First-principles data

With PET-MAD-S 1.6 (machine-learned potential), we obtain for cesium tin bismuth antimonide (Cs6Sn2BiSb5) (P1) a formation enthalpy of -0.53 eV per atom.